Simulation summary

Task: estimate the r²SCAN result for Ge substituting for Al in Mg6ZnAl (space group P-6m2) (1 in 6).
Answer: lattice parameter a 6.144 Å, c 4.911 Å, mean dopant–neighbour distance over the 12 closest atoms 3.040 Å and per-atom volume change ΔV/V0 -0.311 %

Q: What does GGA-PBEsol give for strontium orthostannate (Sr2SnO4) (space group No. 64)?
A: The lattice parameter a is 5.709 Å, the cell parameter along the b axis is 12.40 Å and the c is 5.836 Å.

Q: What does r²SCAN give for a silver substitutional on magnesium (site 3 of 4) in magnesium zinc oxide Mg4Zn3O7 (space group No. 160) (25% Ag-doped)?
A: The lattice parameter a is 3.017 Å, the c is 53.07 Å, the mean dopant–neighbour distance over the 6 closest atoms is 2.442 Å and the per-atom volume change ΔV/V0 is 5.240 %.

Q: What does GGA-PBEsol give for a nickel substitutional on cobalt (6-fold site) in CaCu5-type YCo5 (10% Ni-doped)?
A: The lattice parameter a is 4.822 Å, the c is 3.897 Å, the mean dopant–neighbour distance over the 6 closest atoms is 2.395 Å and the per-atom volume change ΔV/V0 is -0.146 %.